Calculated properties

r2SCAN+rVV10 run on a-SiO2 with an OH site density of 4.1 sites/nm², reaction O-H* + Ru(EtCp)2 → O-Ru(EtCp)* + EtCpH (Ru(EtCp)2 = bis(ethylcyclopentadienyl)ruthenium) at a full inhibitor layer of (dimethylamino)trimethylsilane (bound by SiMe3(NMe2) + H* → SiC3H9* + C2H7N; 2.8 per nm²), surface cell area 1.45 nm² (remark: not checked against measurements; one patch of a glass that a learned potential made; the slab has a lower form) finished: reaction energy from the separated reactants to the adsorbed products = 2.69 eV, reaction energy from the separated reactants to the separated products = 2.52 eV
optB88-vdW//rev-vdW-DF2 run on acac* + O* → CH3C(O)CHC(CH2)O* + OH* on the Mo(321) surface, acac: acetylacetonate (remark: not checked against measurements) finished: reaction energy for separately adsorbed reactants and products = 0.20 eV
RPBE//rev-vdW-DF2 run on reaction Ru(dmpd)2* + O* → Ru(CH3C(CH2)CHC(CH2)CH2)(dmpd)* + OH* on Ru(10-15), dmpd: 2,4-dimethylpentadienyl (remark: this method puts whole depositions too far uphill) finished: reaction energy for separately adsorbed reactants and products = -1.25 eV
r2SCAN+rVV10//rev-vdW-DF2 run on the reaction BHN(CH3)2* → N(CH3)2* + BH* on W(110) (remark: not checked against measurements) finished: reaction energy for separately adsorbed reactants and products = 0.30 eV
optB88-vdW//rev-vdW-DF2 run on bond scission of adsorbed CH3OH that gives CH3* and OH* on the Si-terminated (110) surface of Mo3Si (remark: not checked against measurements) finished: reaction energy for separately adsorbed reactants and products = -1.08 eV
PBE0-D3(BJ) on r2SCAN+rVV10 geometries run on hydrogenated amorphous silicon carbonitride (SiCN:H) with 39% H (modelled as Si36N22C28H54), reaction Si-H + H2 → Si-H + H2 of one molecule with one Si-H bond, at one 1.49 Å bond picked for a low transition state, with the attacked Si bonded to 1 H, 2 N and 1 C, and the leaving H to 1 Si (remark: the same calculation in r2SCAN+rVV10 missed its lab check on reaction energies; the glass is a bond-switching model; an exchange, so it measures only a rearrangement of the glass) finished: reaction energy (relative to the gas-phase molecule and pristine glass, by-product in the gas phase, negative if exothermic) = 0.00 eV